Cd2SnPbPAs3 in P1, +1% (001) biaxial strain
functional: DFT-PBEsol
maximum first-shell Sn–neighbour separation r_max: 2.633 angstrom
strain perpendicular to the (001) plane: -1.213 %

Zn3SnHg2S6 in P1, under uniaxial strain of -2.4% in the [100] direction
functional: hybrid DFT (HSE06)
maximum first-shell Sn–neighbour separation r_max: 2.883 angstrom
average strain perpendicular to the loading direction: 1.017 %

Co3Cu3Sn2 in Pmmm
functional: DFT-PBEsol
maximum first-shell Sn–neighbour separation r_max: 2.667 angstrom

Sn6H16O4P2 in P-1, -0.75% (100) biaxial strain
functional: HSE06+D3
maximum first-shell Sn–neighbour separation r_max: 1.714 angstrom
strain perpendicular to the (100) plane: 0.630 %